With DD-RSH-CAM with spin-orbit coupling, we obtain for SnGe4O9 in C2 a calculated DD-RSH-CAM minimum direct gap minus fundamental gap of 0.05 eV.
With DD-RSH-CAM with spin-orbit coupling, we obtain for NbBa2N3 in C2/c a calculated DD-RSH-CAM minimum direct gap minus fundamental gap of 0.02 eV.
Calculations on Mg2AsN3 in Cmc21 with DD-RSH-CAM with spin-orbit coupling yield a calculated DD-RSH-CAM minimum direct gap minus fundamental gap of 0.07 eV.
With DD-RSH-CAM with spin-orbit coupling, we obtain for TlAgTe in Pnma a calculated DD-RSH-CAM minimum direct gap minus fundamental gap of 0.15 eV.
With DD-RSH-CAM with spin-orbit coupling, we obtain for SrHfB2O6 in R-3 a calculated DD-RSH-CAM minimum direct gap minus fundamental gap of 0.08 eV.
With DD-RSH-CAM with spin-orbit coupling, we obtain for Hf7Sr2O16 in R-3 a calculated DD-RSH-CAM minimum direct gap minus fundamental gap of 0.09 eV.
With DD-RSH-CAM with spin-orbit coupling, we obtain for stannite CuZn2GaSe4 in I-42m a calculated DD-RSH-CAM minimum direct gap minus fundamental gap of 0.00 eV.
With DD-RSH-CAM, we obtain for potassium dithionate (K2S2O6) in P321 a calculated DD-RSH-CAM minimum direct gap minus fundamental gap of 0.03 eV.
Calculations on Mg2V2O7 in P-1 with DD-RSH-CAM yield a calculated DD-RSH-CAM minimum direct gap minus fundamental gap of 0.02 eV.
With DD-RSH-CAM with spin-orbit coupling, we obtain for Ca2ScSbO6 in P21/c a calculated DD-RSH-CAM minimum direct gap minus fundamental gap of 0.16 eV.
Calculations on magnesium orthogermanate (Mg2GeO4) in Imma with DD-RSH-CAM with spin-orbit coupling yield a calculated DD-RSH-CAM minimum direct gap minus fundamental gap of 0.09 eV.
With DD-RSH-CAM with spin-orbit coupling, we obtain for In2SrTe2Se2 in Cccm a calculated DD-RSH-CAM minimum direct gap minus fundamental gap of 0.38 eV.
Calculations on Bi2Sr4O in I4mm with DD-RSH-CAM with spin-orbit coupling yield a calculated DD-RSH-CAM minimum direct gap minus fundamental gap of 0.15 eV.
With DD-RSH-CAM with spin-orbit coupling, we obtain for InBiS3 in Cmc21 a calculated DD-RSH-CAM minimum direct gap minus fundamental gap of 0.35 eV.
With DD-RSH-CAM with spin-orbit coupling, we obtain for GaInZn2O5 in P63/mmc a calculated DD-RSH-CAM minimum direct gap minus fundamental gap of 0.00 eV.
With DD-RSH-CAM with spin-orbit coupling, we obtain for BiLaCaSrO6 in Pc a calculated DD-RSH-CAM minimum direct gap minus fundamental gap of 0.24 eV.